Computed values

* CsHfLi₂RbSe₄ (No. 3): LDA (remark: doubtful: it includes the strain energy of another functional's geometry) ΔE_mix vs. C222 Cs₂Li₂HfSe₄ and C222 Rb₂Li₂HfSe₄ -1.634 meV/atom